Simulation summary

- monoclinic (P21/c) HfO2 with Ba on 3.12% of the cation sites and Mo on 3.12% of the cation sites, stress-free, one quasi-random Hf30BaMoO64 cell: LDA (remark: not checked against measurements) average ion-clamped dielectric constant ε_∞ 5.21
- hydrogen interstitial (H_i) in amorphous Ga-Zn oxide with Ga:Zn = 1:2, Fermi level at the conduction band minimum, against ½H2: r2SCAN (remark: a learned potential made the glass; the activation energy is too high, to judge by measurements) standard deviation across samples of the minimum formation energy plus long-range diffusion barrier, charge +1 0.10 eV
- ordered Hf0.5Zr0.5O2 in Pc, Sr_{Hf}–Ti_{Hf}, an ordered alloy, in its lowest form at each charge: HSE06 (remark: not checked against measurements) change in charged-state formation energy at E_F = VBM, q = -2, hydrostatic ΔV/V = -1.5% 236 meV, change in charged-state formation energy at E_F = VBM, q = -2, hydrostatic ΔV/V = +1.5% -244 meV, E_form(ε_biax = -2%) − E_form(ε_biax = 0), (001) plane, q = -2, E_F = E_V 297 meV, E_form(ε_biax = +2%) − E_form(ε_biax = 0), (001) plane, q = -2, E_F = E_V -425 meV, ΔE_f (q = -2, E_F = E_VBM) at -1% strain under uniaxial stress along [100] 30 meV, ΔE_f (q = -2, E_F = E_VBM) at +1% strain under uniaxial stress along [100] -45 meV
- reaction Rh(acac)(CO)2* + O* → Rh(CO)2* + CH3C(O)2CHC(CH3)O* on Rh(100), acac: acetylacetonate: optB88-vdW//rev-vdW-DF2 (remark: the same calculation in rev-vdW-DF2 missed its lab check; only an estimate, as no saddle converged) activation barrier from reactants adsorbed at infinite separation 2.65 eV
- CF3⁻ formation from P(CF3)2 by gas-phase DEA with loss of neutral P(CF3): CCSD(T)//ωB97X-D3(BJ) (remark: not checked against measurements) 0 K thermochemical limit for the reaction 0.98 eV
- BP (boron phosphide) in F-43m, in shear on (111) along [11-2], other stresses relaxed: r2SCAN length of the most stretched B–P bond at 17.5% shear strain 2.019 Å, length of the most stretched B–P bond at 21% shear strain 2.027 Å, length of the most stretched B–P bond at 24.5% shear strain 2.037 Å, length of the most stretched B–P bond at 28% shear strain 2.045 Å, length of the most stretched B–P bond at 31.5% shear strain 2.055 Å, length of the most stretched B–P bond at 35% shear strain 2.067 Å
- vacant O site near the amorphous SiO2/monolayer MoS2 interface, 8.0 Å into the amorphous SiO2 from interface 1, total charge +1, reaction: Si-H-Si → Si-Si + H on a nearby anion: r²SCAN+rVV10 + harmonic transition-state theory (remark: one path at one site in one model; may include a change elsewhere in the stack; only H's modes are counted; no tunnelling; not checked against measurements) forward-rate isotope ratio, H over D, at T = 125 °C 1.9, forward-rate isotope ratio, H over D, at T = 400 °C 1.6
- hafnon (hafnium orthosilicate), La_{Hf}–Si_{Hf}, in its lowest form at each charge: HSE06 (remark: not checked against measurements) change in charged-state formation energy at E_F = VBM, q = -1, hydrostatic ΔV/V = -1.5% 175 meV, change in charged-state formation energy at E_F = VBM, q = -1, hydrostatic ΔV/V = +1.5% -207 meV, E_form(ε_biax = +2%) − E_form(ε_biax = 0), (001) plane, q = -1, E_F = E_V -463 meV, E_form(ε = -1%) − E_form(ε = 0), uniaxial σ ∥ [100], q = -1, E_F = E_V, lowest-energy orientation -43 meV, E_form(ε = +1%) − E_form(ε = 0), uniaxial σ ∥ [100], q = -1, E_F = E_V, lowest-energy orientation -217 meV
- Al3Ti (titanium trialuminide) in I4/mmm, freestanding nanowire (growth direction [110], diameter 0.94 nm), D022 structure, 24 atoms per repeat, as Al18Ti6: PBEsol on rescaled r²SCAN geometries (remark: not checked against measurements) formation energy per atom relative to the parent bulk crystal at 0 K 0.793 eV atom⁻¹, excess energy per unit nominal surface area at 0 K 1.91 J/m^2
- the third transition state in the aqueous cleavage of the Si-Si bond of SiH2(OH)-Si(SiH3)2GeH3 (a cluster model of SiGe) by HF2⁻, 3 further explicit waters, etchant at 1 mol/L, associative path; at this point: H transfer: B3LYP-D4/C-PCM Si–Si distance to the leaving group 4.123 Å, magnitude of the unstable-mode frequency 1048 cm^-1
- Cu in Fm-3m, solute Bi on the (111) surface, unreconstructed, with the B step (close-packed, with a triangular microfacet), on the vicinal (332) surface with terraces 11.7 Å wide, one Bi per 7.6 Å of step: RPBE on rescaled PBEsol geometries (remark: the same calculation in r2SCAN+rVV10 missed its lab check; sensitive to the k-mesh) step binding energy (most stable step site vs. most stable terrace site, positive if the step is favored) 0.41 eV, shift in step-edge energy per unit length for terrace-to-step transfer of bismuth -52 meV/Å, log10 of the step-to-terrace site occupancy ratio (most stable site of each, dilute Boltzmann estimate at 25 °C) 6.9, log10 of the step-to-terrace site occupancy ratio (most stable site of each, dilute Boltzmann estimate at 200 °C) 4.3, log10 of the step-to-terrace site occupancy ratio (most stable site of each, dilute Boltzmann estimate at 400 °C) 3.0
- reaction 5 Ti(CH3)2Cp2(g) + 13 SiCl4(g) + 36 H2(g) → Ti5Si3(s) + 10 cyclo[CH(SiH3)CHCHCHCH](g) + 5 C2H4(g) + 52 HCl(g): ωB97M(2) with measured sublimation enthalpies and rev-vdW-DF2's formation energy of the solid (remark: the same calculation in ωB97M-V missed its lab check) ΔH_r at 298 K 47.65 eV
- pristine Al(110) after an uptake of 2.2 Br atoms nm⁻², recoil ejection of Br from the surface, kick along the outward normal to the Br atom, which has 1 Br-Al bond to the surface and is outermost, 0.90 nm² cell at 0 K, one trajectory after a recoil of 3.346 eV, the departing fragment being the kicked atoms with any ligands that hung on them, less any that have broken away: r²SCAN molecular dynamics restoring force on the departing fragment at 290.59 fs 1.97 eV/Å
- otherwise H-terminated GaN(0001), reaction H2O(g) + C2H5* → OH* + C2H6(g) (exchange with a surface group; the molecule's H atom bonds to the surface group's C atom, and the rest of the molecule stays on the surface) at a surface Ga atom, H on three top atoms in four, a neighbouring Ga bears H, 1.05 nm² cell: ωB97M-V//r²SCAN+rVV10 (remark: not checked against measurements) E_a (relative to the adsorbed state) 1.14 eV, relative energy of the transition state (zero = separated reactants) -0.25 eV, reverse activation energy from the adsorbed products 0.73 eV
- IrSi (iridium monosilicide) in Pnma, Ge_{i} center: optB86b-vdW on r²SCAN geometries (remark: not checked against measurements; a lower, disordered structure isn't counted; it pushes an atom of Si off its site) dissolution energy of Ge, referenced to bulk Ge 2.34 eV
- aqueous cleavage of the Si-O bond of SiH(SiH3)2-OH (a cluster model of silicon) by acid hydrolysis with H3O⁺, 3 further explicit waters, etchant at 1 mol/L, associative path: ωB97M-V/SMD//B3LYP-D4 (remark: this method missed its lab check; probably too high, as the hydronium must stay beside the bond) Gibbs free energy of association of the separated reactants into the reactant complex at 25 °C 29.2 kJ/mol, Gibbs free energy difference ΔG at 25 °C of transition state 1 (Si-O formation accompanied by H transfer) with respect to the sum of the isolated reactants 53.6 kJ/mol, relative Gibbs energy of the intermediate adduct (25 °C, separated reactants taken as zero) 43.5 kJ/mol, Gibbs free energy ΔG at 25 °C of the second transition state, in which the Si–O bond breaks and H is transferred, referenced to infinitely separated reactants 53.2 kJ/mol, product-complex free energy at 25 °C, referenced to the free reactants 30.9 kJ/mol